Simulation summary

| compound | system | functional | shortest Sb-Sb bond length [Å] | longest Sb-Sb bond length [Å] |
|---|---|---|---|---|
| gaseous Sb4⁺ | doublet, cation of: tetraantimony | ωB97X-D3(BJ) | 2.703 | 2.901 |
| gaseous Sb4⁻ | doublet, anion of: tetraantimony | ωB97X-D3(BJ) | 2.714 | 3.324 |